Within Stillinger-Weber (force field), ordered Cd0.5Zn0.5S (F-43m) is found to have an energy relative to the P-4m2 order of 7.931 meV/atom.

ordered GaP0.5As0.5 (Ima2) was studied in B3LYP (remark: doubtful: it includes the strain energy of another functional's geometry), where its energy relative to the P-4m2 order equals 0.673 meV/atom.

ordered ZnS0.5Se0.5 (Ima2) was studied in DFT (PBE), where its energy relative to the P-4m2 order equals 1.242 meV/atom.